DFT results

Crystal  Method  Result
copper defect of charge +1 moving along an O-Si⁴⁺-O linkage in amorphous SiO2 (structure B, around site 70, Si-O-Si bridging angles 132° and 141°)  HSE06 (VASP, on relaxed structures, arrangements: 3, force limit: 0.04, mesh: 1, relaxer: hse06, test path: True)  migration barrier 3.03 eV
selenium dopant replacing silicon at site 8 of atomic plane 5 (coordinated by 4 Si) at the interface between silicon and amorphous Ti0.50Si0.50, wide sample 1  r2SCAN (our DFT code, on VASP's structure, force limit: 0.01)  segregation energy from the bulk -0.22 eV; shift of the electron barrier -0.304 eV
insertion of SiF2 into the H3Si–PH2 bond  CCSD(T) at the basis limit  binding energy of the complex 12.95 kJ/mol; insertion barrier 85.64 kJ/mol; reaction energy -127.39 kJ/mol
interstitial Sn in the amorphous film of an a-Ti0.50Si0.50/Si contact (site 1, 4 Ti and 5 Si neighbors, sample 23)  HSE06+SOC  segregation energy from the bulk -0.2 eV; shift of the electron barrier -0.236 eV
As-for-Si substitution at plane 5, site 1 (4-fold coordinated by Si) in a-Mo0.33Si0.67-on-Si contact sample 1  HSE06+SOC  segregation energy from the bulk -0.44 eV; shift of the electron barrier -0.848 eV
Ir Σ19(331) GB with Si_i at site 1  LDA (VASP, on a learned potential's structure, grain ang: 16, mesh ang: 48, relaxed ang: 10)  segregation energy per defect -1.34 eV; boundary energy 0.28 J/m²
P-doped Si0.5Ge0.5/a-Ti0.50(Si,Ge)0.50 junction (wide sample 4, dopant on Si site 3 in layer 5, 4 neighboring Si)  r2SCAN (VASP, unrelaxed, k points: 3)  segregation energy from the bulk -0.48 eV; shift of the electron barrier -0.339 eV
Mo Σ13(510) GB with the atom at its compressed site removed  r2SCAN (VASP, on a learned potential's structure, cutoff ev: 450, grain ang: 15, mesh ang: 32, relaxed ang: 10, semicore: True)  segregation energy per defect -3.08 eV; boundary energy 1.95 J/m²
oxygen on a monolayer of Ni on Co(0001) at +1.5% strain  BEEF-vdW (VASP)  O adsorption energy at 1/4 ML -2.05 eV; change in work function at 1/4 ML 0.90 eV
Σ3(111) GB in Ir with P segregated to the large-volume substitutional site in a 3-fold supercell  r2SCAN  segregation energy per defect -0.3 eV; boundary energy -0.0700 J/m²; excess volume 0.715 Å
insertion of AlH into the H3CH2Si–NHSiH3 bond  CCSD(T) (Psi4, basis: cc-pV(T+d)Z)  binding energy of the complex 37.45 kJ/mol
chemisorbed oxygen on W/Tc(0001) capped with one monolayer of Tc (+7.5% strain)  BEEF-vdW (VASP, free layers: 2, k points: 12, layers: 4, spin orbit: False)  O adsorption energy at 1/4 ML -3.78 eV; upright O vibration at 1/4 ML 435 cm⁻¹